Simulation summary

compound	space group	case	theory	remark	result
triclinic Zr3TiO8	P1, triclinic	-	HSE06	-	theoretical energy band gap 4.95 eV
monoclinic LiAsO3	C2/c, monoclinic	(100) facet	r2SCAN+rVV10	about 2.0 eV more on a face of like energy	semilocal electron affinity χ = E_vac − EC 2.43 eV; semilocal ionization energy 6.45 eV
pyrochlore Gd2Hf2O7	-	(111) facet	r2SCAN	-	γ_surf 1.17 J m⁻²
rhombohedral AgIrS2	R-3m, rhombohedral	-	r2SCAN	-	bulk modulus B 109 GPa
tetragonal CaPd2As2	I4/mmm, tetragonal	compare: mixture	PBEsol	-	GGA-PBEsol atomic volume 18.55 Å³ per atom; E_f (PBEsol) -0.767 eV per atom
cubic In3AlSb4	P-43m, cubic	(110) facet	r2SCAN+rVV10	-	γ_surf 0.60 J m⁻²
Hf2Zr2O	P4/mmm	-	RPA on RPBE's orbitals, for r2SCAN+rVV10's lowest face	-	γ_RPA 1.80 J m⁻²
AuCd8Zn7Sn16Sb32	P-4	-	r2SCAN+rVV10	-	magnetization M 0.00 μ_B/atom